DFT results

Compound; Symmetry; Method; Result; lab value
intermetallic DyMg5CuAg3; R3m, No. 160; DFT (r2SCAN); "theoretical density 5.76 g/cm3; energy relative to the most stable decomposition products 32 meV/atom; D(EF) 0.32 per eV per atom"; -
bismuth thioiodide; C2/m, No. 12; rev-vdW-DF2; theoretical density 6.51 g/cm3; BiSI (Pnma): density = 6.87 g/cm³ (298 K, X-ray)
Zn4O(BO3)2; P1, No. 1; DFT (r2SCAN); "theoretical density 4.42 g/cm3; cohesive energy (E_coh) 4.90 eV atom⁻¹"; -
RbPtAs (rubidium platinum arsenide); P2_13, No. 198; DFT (r2SCAN); "theoretical density 7.54 g/cm3; energy relative to the most stable decomposition products 21 meV/atom; cohesive energy (E_coh) 3.71 eV atom⁻¹; D(EF) 0.21 per eV per atom"; -
NaCaNbS4 (sodium calcium niobium sulfide); Pnma, No. 62; DFT (r2SCAN); "theoretical density 2.55 g/cm3; energy relative to the most stable decomposition products 30 meV/atom; cohesive energy (E_coh) 4.60 eV atom⁻¹"; -
Cs2PdI3Cl3; R3m, No. 160; r2SCAN+rVV10; "theoretical density 4.53 g/cm3; energy relative to the most stable decomposition products 45 meV/atom; cohesive energy (E_coh) 2.80 eV atom⁻¹"; -
Ga3Al4Si3As6; R3m, No. 160; DFT (r2SCAN); "theoretical density 3.95 g/cm3; energy relative to the most stable decomposition products 46 meV/atom; cohesive energy (E_coh) 3.76 eV atom⁻¹; D(EF) 0.14 per eV per atom"; -
Li2CeCl6 (lithium cerium chloride); P-31m, No. 162; r2SCAN+rVV10; "theoretical density 2.83 g/cm3; energy relative to the most stable decomposition products 20 meV/atom; cohesive energy (E_coh) 3.92 eV atom⁻¹"; -
intermetallic Y5Ir2Bi; I4/mcm, No. 140; DFT (r2SCAN); "theoretical density 8.29 g/cm3; energy relative to the most stable decomposition products 28 meV/atom; cohesive energy (E_coh) 5.48 eV atom⁻¹; D(EF) 0.87 per eV per atom"; -
Ca2HfO4 (calcium hafnium oxide); Pbam, No. 55; DFT (r2SCAN); "theoretical density 5.84 g/cm3; energy relative to the most stable decomposition products 3 meV/atom; cohesive energy (E_coh) 6.65 eV atom⁻¹"; -
delafossite CuGaO2; R-3m; DFT (r2SCAN); "theoretical density 6.30 g/cm3; energy relative to the most stable decomposition products -15 meV/atom; cohesive energy (E_coh) 4.61 eV atom⁻¹"; density = 6.034 g/cm³ (X-ray)
Rb2RhCl4F; P4/mmm, No. 123; r2SCAN+rVV10; "theoretical density 3.36 g/cm3; energy relative to the most stable decomposition products 56 meV/atom; cohesive energy (E_coh) 3.49 eV atom⁻¹"; -
AgReO2F4; P-42_1m, No. 113; r2SCAN+rVV10; "theoretical density 5.73 g/cm3; energy relative to the most stable decomposition products -5 meV/atom; cohesive energy (E_coh) 4.48 eV atom⁻¹"; -
alpha-palladous chloride; -; r2SCAN+rVV10; "theoretical density 4.38 g/cm3; energy relative to the most stable decomposition products 36 meV/atom; cohesive energy (E_coh) 3.03 eV atom⁻¹"; "density = 4 g/cm³ (orthorhombic, 291 K); PdCl2 (phase not stated): cohesive energy = 2.83 eV per atom (heats of formation)"
plumbous hydroxide; C2/c, No. 15; r2SCAN+rVV10; "theoretical density 6.68 g/cm3; cohesive energy (E_coh) 3.84 eV atom⁻¹"; Pb(OH)2 (phase not stated): density = 5.69 g/cm³
Na2BeI4 (sodium beryllium iodide); P2_1, No. 4; DFT (r2SCAN); "theoretical density 3.71 g/cm3; energy relative to the most stable decomposition products 39 meV/atom; cohesive energy (E_coh) 2.66 eV atom⁻¹"; -
HfTe (hafnium telluride); P-6m2, No. 187; r2SCAN+D4; "theoretical density 10.93 g/cm3; energy relative to the most stable decomposition products 23 meV/atom; D(EF) 0.09 per eV per atom"; -
LiZrSb (lithium zirconium antimonide); P6_3/mmc, No. 194; DFT (r2SCAN); "theoretical density 6.20 g/cm3; cohesive energy (E_coh) 3.86 eV atom⁻¹; D(EF) 0.427 per eV per atom"; -
iodic anhydride; C2, No. 5; DFT (r2SCAN); "theoretical density 5.20 g/cm3; energy relative to the most stable decomposition products 38 meV/atom; cohesive energy (E_coh) 2.57 eV atom⁻¹"; I2O5 (P21/c): density = 4.98 g/cm³ (298 K)
Pd5Pb8; Pm-3m; DFT (r2SCAN); "theoretical density 11.54 g/cm3; cohesive energy (E_coh) 3.49 eV atom⁻¹; D(EF) 0.498 per eV per atom"; -
InTi4N3 (indium titanium nitride); R-3m, No. 166; DFT (r2SCAN); "theoretical density 6.11 g/cm3; energy relative to the most stable decomposition products 25 meV/atom; cohesive energy (E_coh) 6.00 eV atom⁻¹; D(EF) 0.37 per eV per atom"; -
PbThSe (lead thorium selenide); P4/nmm, No. 129; DFT-PBEsol; "theoretical density 10.79 g/cm3; D(EF) 0.36 per eV per atom"; -
Rb2LiAlCl6 (rubidium lithium aluminum chloride); Fm-3m, No. 225; r2SCAN+rVV10; "theoretical density 2.96 g/cm3; energy relative to the most stable decomposition products 0 meV/atom; cohesive energy (E_coh) 3.64 eV atom⁻¹"; -
LaGeSi; P-3m1, No. 164; DFT (LDA); "theoretical density 6.12 g/cm3; D(EF) 0.33 per eV per atom"; -
intermetallic NbPd2; Immm, No. 71; r2SCAN+rVV10; "theoretical density 10.98 g/cm3; energy relative to the most stable decomposition products -37 meV/atom; cohesive energy (E_coh) 5.66 eV atom⁻¹; D(EF) 0.58 per eV per atom"; -
AlHS2; Pmn2_1, No. 31; DFT (r2SCAN); theoretical density 2.20 g/cm3; -
thorium ditelluride; P4/nmm, No. 129; r2SCAN+D4; "theoretical density 8.32 g/cm3; energy relative to the most stable decomposition products 116 meV/atom"; -
K2PbF6; P-31c; DFT-PBEsol; theoretical density 3.73 g/cm3; -
Sn2SbSF5; Pm; DFT (r2SCAN); "theoretical density 4.22 g/cm3; energy relative to the most stable decomposition products 104 meV/atom; cohesive energy (E_coh) 3.75 eV atom⁻¹"; -
Zr9Ga7; P312; DFT (r2SCAN); "theoretical density 6.83 g/cm3; cohesive energy (E_coh) 4.99 eV atom⁻¹; D(EF) 0.63 per eV per atom"; -
RaBaPt; R3m; DFT (r2SCAN); "theoretical density 6.49 g/cm3; energy relative to the most stable decomposition products -1 meV/atom; cohesive energy (E_coh) 3.74 eV atom⁻¹; D(EF) 0.43 per eV per atom"; -
half-Heusler ScPdBi; F-43m; DFT (r2SCAN); "theoretical density 8.84 g/cm3; energy relative to the most stable decomposition products -150 meV/atom; cohesive energy (E_coh) 4.38 eV atom⁻¹"; -